At the r²SCAN level, Ni3Au5 in Cmmm shows a density of electronic states at εF of 0.67 per eV per atom. At the r²SCAN level, CeRuSi in P4/nmm shows a Ce 5d PDOS at EF (states/eV/Ce atom) of 0.89, a Ce 4f PDOS at EF (states/eV/Ce atom) of 1.21, a Ru 4d PDOS at EF (states/eV/Ru atom) of 0.40 and a Si 3p PDOS at EF (states/eV/Si atom) of 0.27. According to r2SCAN+rVV10, monoclinic C3H10I3NO3Pb in C2, monoclinic has a 5p orbital population per I atom (occupied states) of 5.4 and a band center ε_5p − E_VBM of occupied I states of -1.26 eV. According to r²SCAN, orthorhombic LaSiP in Cmcm, orthorhombic has a density of electronic states at εF of 0.21 per eV per atom. At the HSE06 level, trigonal LuMg2MnH8 in P-3m1, trigonal shows a computed lowest direct bandgap of 3.01 eV and a bandgap calculated with spin–orbit coupling (SOC) of 2.39 eV. According to r2SCAN+U, Ca2Fe2O5 in Fmmm has a formation energy relative to the convex hull of 18 meV per atom and a ρ_calc of 4.00 g/cm³. Experimentally, Ca2Fe2O5 (Pnma) has a density of 4.02 g/cm³ (single crystal, X-ray density, X-ray diffraction). According to r²SCAN, orthorhombic Fe3Ni4Rh in Pmma, orthorhombic has a ρλ along the worst axis of 12.7 ×10⁻¹⁶ Ω m² and a transport spin polarization Pt of 72 %. According to r2SCAN+U+rVV10, monoclinic RbWCl6 in C2/c, monoclinic has an electric field gradient Vzz at Rb of -1.27 ×10²¹ V/m², a rubidium electric field gradient (EFG) asymmetry parameter of 0.83, a Rb quadrupolar coupling constant CQ (absolute value) of 4.08 MHz, a highest ν_NQR(Rb) of 2.26 MHz, an electric field gradient Vzz at W of 28.1 ×10²¹ V/m² and a tungsten electric field gradient (EFG) asymmetry parameter of 0.62. At the r²SCAN level, MgPdSn2 in Cmcm shows a C_abs/V of a small sphere in water (400–700 nm) of 13 μm²/μm³ and a C_abs/V of a small sphere in water (700–1350 nm) of 4.1 μm²/μm³. At the r2SCAN+rVV10 level, tetragonal BaAgTeBr in P4/nmm, tetragonal shows a volume per atom of 30.2 Å3/atom. At the r²SCAN level, tetragonal HfTiCu2Si4 in P4mm, tetragonal shows a density of states at the Fermi level with spin-orbit coupling of 0.41 per eV per atom and a cohesive energy Ec including the spin-orbit interaction of 5.08 eV atom⁻¹. At the r²SCAN level, the 99Ru Mössbauer spectrum of tetragonal Mg2Ru5GeB2 in P4/mbm, tetragonal shows a mean IS (vs. metallic Ru) of -0.34 mm/s. At the r2SCAN shifted to the HSE06 gap level, trigonal Sr6Au2N3Cl in P-3m1, trigonal shows a computed energy difference ΔE (absorption onset minus band gap) of 0.02 eV, a direct-transition absorption onset at α = 10 × 10⁴ cm⁻¹ of 2.31 eV, a linear absorption coefficient (direct transitions, 589 nm) of 7.8 per μm and a theoretical maximum power conversion efficiency of a 0.5 μm thick solar cell from direct absorption of 30.8 %. According to r2SCAN+U+rVV10, rhombohedral KCo2RhCl8 in R-3, rhombohedral has a formation energy relative to the convex hull of 79 meV per atom and a ρ_calc of 3.22 g/cm³. According to r²SCAN, orthorhombic YAu3Al2 in Cmmm, orthorhombic (remark: metallic, and in good metals electrons carry most of the heat) has a bulk-to-shear modulus ratio of 2.32, a vl of 4.25 km s⁻¹, a shear-wave speed cs of 2.23 km s⁻¹, a Debye velocity of 2.49 km s⁻¹, a Debye temperature TD of 279 K and a minimum lattice contribution to the thermal conductivity of 0.69 W/m-K. At the r²SCAN level, monoclinic Pt8InAl2 in C2/m, monoclinic shows a bandwidth of hyperbolic dispersion of 0.00 eV and an average interband dielectric loss factor ε″ over the 800–2500 nm band of 46. According to r2SCAN+rVV10, tetragonal ordered AlSb0.5As0.5 in P-4m2, tetragonal has a volume per atom of 25.8 Å3/atom. According to r²SCAN, trigonal Ti10Ga6N in P-31m, trigonal has a net magnetic moment μ of 0.21 μB per atom. According to r²SCAN, monoclinic Hf2Ni7 in C2/m, monoclinic has a single-crystal elastic constant C46 of 14.7 GPa. At the r²SCAN level, monoclinic HfPdZn11 in C2/m, monoclinic shows a real part of the dielectric function at 633 nm of -3.7 and an optical dielectric constant (imaginary part, 633 nm) of 21. At the r²SCAN level, orthorhombic Y2Pt2Al in Immm, orthorhombic shows a density of electronic states at εF of 0.59 per eV per atom. At the r²SCAN level, orthorhombic Ir2FeSi in Cmcm, orthorhombic shows a site-resolved magnetic moment (Ir) of 0.33 μ_B and a site-resolved magnetic moment (Fe) of 3.33 μ_B. According to r2SCAN+U, monoclinic BaMnAlF7 in C2/c, monoclinic has a single-crystal elastic constant C44 of 27.8 GPa, a single-crystal elastic constant C55 of 29.2 GPa, a single-crystal elastic constant C66 of 29.2 GPa, a single-crystal elastic constant C15 of -8.8 GPa, a single-crystal elastic constant C25 of -2.9 GPa and a single-crystal elastic constant C35 of 4.5 GPa. According to r2SCAN+rVV10, triclinic BaCa3Pt in P-1, triclinic has an electric field gradient Vzz at Ba of -4.17 ×10²¹ V/m², a barium electric field gradient (EFG) asymmetry parameter of 0.94, a Ba quadrupolar coupling constant CQ (absolute value) of 23.8 MHz and a highest ν_NQR(Ba) of 13.6 MHz.